Computed values

baddeleyite (ZrO₂), complex formed by a Nb substitutional on Zr and a Cl substitutional on O, charge 0, spin 1, on the O site with 3 Zr at a mean 2.09 Å, about C1 symmetry, nucleus: O with 3 Zr at 2.14 to 2.29 Å and 1 Nb at 2.23 Å, 2.23 Å from the atom with the most spin by DFT-HSE06 -> ¹⁷O HFC principal value A_ii (lowest in magnitude) 0.77 MHz, ¹⁷O HFC principal value A_ii (second largest in magnitude) -2.17 MHz, ¹⁷O principal hyperfine coupling constant (largest in magnitude) 4.42 MHz, core-polarization contribution to the ¹⁷O isotropic hyperfine coupling constant 1.05 MHz
m-HfO₂, Os substitutional on Hf, charge +1, spin 3/2, about C1 symmetry, nucleus: O with 1 Os at 1.89 Å and 2 Hf at 2.11 to 2.20 Å, 1.89 Å from the atom with the most spin by DFT-HSE06 -> ¹⁷O HFC principal value A_ii (lowest in magnitude) 5.95 MHz, ¹⁷O HFC principal value A_ii (second largest in magnitude) -8.43 MHz, ¹⁷O principal hyperfine coupling constant (largest in magnitude) -13.4 MHz, core-polarization contribution to the ¹⁷O isotropic hyperfine coupling constant 7.62 MHz
cubic magnesium oxide (MgO) in Fm3̄m, complex formed by a Mg-site vacancy and a Ga substitutional on Mg, charge +1, spin 1, about C2v symmetry, nucleus: O with 6 Mg at 2.08 to 2.14 Å, 2.95 Å from the atom with the most spin, mean of 4 alike by DFT-HSE06 -> ¹⁷O HFC principal value A_ii (lowest in magnitude) 1.37 MHz, ¹⁷O HFC principal value A_ii (second largest in magnitude) 1.38 MHz, ¹⁷O principal hyperfine coupling constant (largest in magnitude) -5.70 MHz, core-polarization contribution to the ¹⁷O isotropic hyperfine coupling constant 1.87 MHz
ordered Hf₀.₅Zr₀.₅O₂ in Pc, complex formed by a Ga substitutional on Hf and a F substitutional on O, polar orthorhombic phase, Hf and Zr in alternate (001) planes, charge +1, spin 1/2, on the O site with 2 Hf and 1 Zr at a mean 2.11 Å, about C1 symmetry, nucleus: O with 2 Hf at 2.01 to 2.21 Å and 1 Zr at 2.16 Å, 2.68 Å from the atom with the most spin by DFT-HSE06 (remark: a lower, rearranged state exists) -> ¹⁷O HFC principal value A_ii (lowest in magnitude) 0.44 MHz, ¹⁷O HFC principal value A_ii (second largest in magnitude) 0.57 MHz, ¹⁷O principal hyperfine coupling constant (largest in magnitude) -24.4 MHz, core-polarization contribution to the ¹⁷O isotropic hyperfine coupling constant 6.83 MHz
α-quartz SiO2 in P3221, Hf on Si's site next to Hf on Si's site, charge -1, spin 1/2, about C1 symmetry, nucleus: O with 2 Si at 1.61 to 1.62 Å, 3.57 Å from the atom with the most spin by DFT-HSE06 -> ¹⁷O HFC principal value A_ii (lowest in magnitude) -15.4 MHz, ¹⁷O HFC principal value A_ii (second largest in magnitude) -15.4 MHz, ¹⁷O principal hyperfine coupling constant (largest in magnitude) -19.0 MHz, core-polarization contribution to the ¹⁷O isotropic hyperfine coupling constant 0.50 MHz
θ-Al₂O₃, complex formed by a Ga substitutional on Al and a F substitutional on O, charge 0, spin 1/2, on the Al site with 4 O at a mean 1.77 Å and the O site with 3 Al at a mean 1.83 Å, about Cs symmetry, nucleus: O with 3 Al at 1.77 to 1.88 Å, 3.46 Å from the atom with the most spin, mean of 2 alike by DFT-HSE06 (remark: this charge is never the stable one) -> ¹⁷O HFC principal value A_ii (lowest in magnitude) -9.58 MHz, ¹⁷O HFC principal value A_ii (second largest in magnitude) -9.62 MHz, ¹⁷O principal hyperfine coupling constant (largest in magnitude) -12.3 MHz, core-polarization contribution to the ¹⁷O isotropic hyperfine coupling constant 0.34 MHz
β-Ga₂O₃, complex formed by a Li substitutional on Ga and an In substitutional on Ga, charge -1, spin 1/2, on the Ga site with 4 O at a mean 1.84 Å and the Ga site with 6 O at a mean 2.00 Å, about C1 symmetry, nucleus: O with 3 Ga at 1.85 to 1.95 Å, 2.76 Å from the atom with the most spin by DFT-HSE06 -> ¹⁷O HFC principal value A_ii (lowest in magnitude) 0.66 MHz, ¹⁷O HFC principal value A_ii (second largest in magnitude) 0.76 MHz, ¹⁷O principal hyperfine coupling constant (largest in magnitude) -10.3 MHz, core-polarization contribution to the ¹⁷O isotropic hyperfine coupling constant 2.70 MHz
rutile GeO2 in P42/mnm, Ir on Ge's site, charge +1, spin 1, about D2h symmetry, nucleus: O with 2 Ge at 1.89 to 1.95 Å and 1 Ir at 1.93 Å, 1.93 Å from the atom with the most spin, mean of 4 alike by DFT-HSE06 -> ¹⁷O HFC principal value A_ii (lowest in magnitude) 4.39 MHz, ¹⁷O HFC principal value A_ii (second largest in magnitude) 5.12 MHz, ¹⁷O principal hyperfine coupling constant (largest in magnitude) -30.2 MHz, core-polarization contribution to the ¹⁷O isotropic hyperfine coupling constant 9.21 MHz
rutile TiO₂ in P4₂/mnm, Os substitutional on Ti, charge -1, spin 1/2, about C2h symmetry, nucleus: O with 3 Ti at 1.92 to 2.03 Å, 4.09 Å from the atom with the most spin, mean of 4 alike by DFT-HSE06 -> ¹⁷O HFC principal value A_ii (lowest in magnitude) -0.05 MHz, ¹⁷O HFC principal value A_ii (second largest in magnitude) -0.09 MHz, ¹⁷O principal hyperfine coupling constant (largest in magnitude) -0.86 MHz, core-polarization contribution to the ¹⁷O isotropic hyperfine coupling constant 0.11 MHz
bixbyite Y₂O₃, complex formed by an Y-site vacancy and a Hf substitutional on Y, charge -1, spin 1/2, on the Y site with 6 O at a mean 2.28 Å and the Y site with 6 O at a mean 2.28 Å, about C1 symmetry, nucleus: O with 3 Y at 2.14 to 2.21 Å, 3.18 Å from the atom with the most spin by DFT-HSE06 (remark: this charge is never the stable one) -> ¹⁷O HFC principal value A_ii (lowest in magnitude) 0.55 MHz, ¹⁷O HFC principal value A_ii (second largest in magnitude) 0.78 MHz, ¹⁷O principal hyperfine coupling constant (largest in magnitude) -11.4 MHz, core-polarization contribution to the ¹⁷O isotropic hyperfine coupling constant 3.36 MHz
hexagonal La2O3 in P-3m1, N on O's site next to Zr on La's site, charge +3, spin 1/2, on the O site with 4 La at a mean 2.39 Å, about C1 symmetry, nucleus: O with 1 Zr at 2.17 Å and 3 La at 2.38 to 2.47 Å, 2.81 Å from the atom with the most spin by DFT-HSE06 -> ¹⁷O HFC principal value A_ii (lowest in magnitude) -3.25 MHz, ¹⁷O HFC principal value A_ii (second largest in magnitude) -3.41 MHz, ¹⁷O principal hyperfine coupling constant (largest in magnitude) -14.0 MHz, core-polarization contribution to the ¹⁷O isotropic hyperfine coupling constant 2.81 MHz